InBaF5 (space group P21/c, No. 14), Ag interstitial defect (Ag_{i}) by r²SCAN -> Δμ_tot of the cell upon incorporation of a single Ag atom 0.00 μB